Simulation summary

r2SCAN+rVV10 predicts that the reaction C5H7O2* + H2O → Hacac + OH* at a full inhibitor layer of acetylacetone (enol) (bound by Hacac + OH* → C5H7O2* + H2O; 3.3 per nm²) on a-HfO2 with an OH site density of 6.7 sites/nm² (1.19 nm² cell) (remark: this method missed its lab check on layers' densities and losses; one patch of a glass that a learned potential made) has a ΔEr for non-interacting reactants going to non-interacting products of 0.71 eV.